| Crystal | Space group | System | Theory | Remark | Result |
|---|---|---|---|---|---|
| h-BN | P6_3/mmc | Al-Si pair (Al(B)–Si(B)), +1 charge state, lattice parameters fixed at experimental values | r2SCAN | such values missed their lab check | initial-state N 1s binding-energy shift from the perfect crystal (one atom 0.9 Å from the defect's centre) -0.30 eV; initial-state N 1s binding-energy shift from the perfect crystal (one atom 2.0 Å from the defect's centre) 0.75 eV; initial-state N 1s binding-energy shift from the perfect crystal (one atom 2.1 Å from the defect's centre) -0.42 eV; initial-state N 1s binding-energy shift from the perfect crystal (one atom 2.8 Å from the defect's centre, the lower in value of 2 sorts there) -0.68 eV; initial-state N 1s binding-energy shift from the perfect crystal (one atom 2.8 Å from the defect's centre, the higher in value of 2 sorts there) 0.60 eV; initial-state N 1s binding-energy shift from the perfect crystal (one atom 3.0 Å from the defect's centre) 2.61 eV |
| wurtzite AlN | P6_3mc | C-Li pair (C(N)–Li(Al)), in the q = -1 charge state | r2SCAN | such values missed their lab check | initial-state N 1s binding-energy shift from the perfect crystal (mean over 3 atoms 2.4 Å from the defect's centre) -1.27 eV; initial-state N 1s binding-energy shift from the perfect crystal (one atom 3.9 Å from the defect's centre, the lower in value of 2 sorts there) -0.40 eV; initial-state N 1s binding-energy shift from the perfect crystal (mean over 3 atoms 3.9 Å from the defect's centre, the higher in value of 2 sorts there) -0.13 eV |